First-principles data

When the (116) surface of CePt2Be2N (I4/mmm) is calculated with DFT (PBEsol), the surface energy is 1.75 J/m².